Simulation summary

With r2SCAN, we obtain for a 2D sheet of Mo3S4Se2 (remark: doubtful) a conduction band minimum below the vacuum level of 4.56 eV.
With LDA, we obtain for a 2D sheet of PbSe (+1% biaxial strain in its plane) a conduction band minimum below the vacuum level of 3.60 eV.
With PBEsol, we obtain for a 2D sheet of MnFeP2Se6 a conduction band minimum below the vacuum level of 4.52 eV.
Calculations on a sheet of BiOBr with rev-vdW-DF2 yield a conduction band minimum below the vacuum level of 5.03 eV.
With PBEsol, we obtain for a 2D sheet of TiSSe (on the lattice of SnSSe) a conduction band minimum below the vacuum level of 5.48 eV.
Calculations on a 2D sheet of GeBi2STe3 with PBE (remark: doubtful) yield a conduction band minimum below the vacuum level of 4.87 eV.
With PBEsol+D3(BJ), we obtain for a 2D sheet of CuI (-3% uniaxial strain in its plane, at right angles to a shortest lattice vector) a conduction band minimum below the vacuum level of 2.54 eV.
With r2SCAN, we obtain for a 2D sheet of CdH2O2 a conduction band minimum below the vacuum level of 1.78 eV.
With HSE06@PBE, we obtain for a 2D sheet of MgCl2 a conduction band minimum below the vacuum level of 1.71 eV.
With rSCAN, we obtain for a 2D sheet of Ga2Te2ClI (+0.75% biaxial strain in its plane) (remark: doubtful) a conduction band minimum below the vacuum level of 4.38 eV.
With optB88-vdW, we obtain for a 2D sheet of W2Se3S (remark: doubtful) a conduction band minimum below the vacuum level of 3.59 eV.
Calculations on a 2D sheet of Mo2SSe3 with PBEsol (remark: doubtful) yield a conduction band minimum below the vacuum level of 3.73 eV.
Calculations on a 2D sheet of FePTe3 (+4% uniaxial strain in its plane, at right angles to a shortest lattice vector, other dimensions held) with PBEsol yield a conduction band minimum below the vacuum level of 4.75 eV.
Calculations on a 2D sheet of InGaTe3 with PBE (remark: doubtful) yield a conduction band minimum below the vacuum level of 5.20 eV.
Calculations on a 2D sheet of PtS2 with PBEsol yield a conduction band minimum below the vacuum level of 4.55 eV.
Calculations on a sheet of In2GaSb3Se9 with PBE (remark: doubtful) yield a conduction band minimum below the vacuum level of 4.43 eV.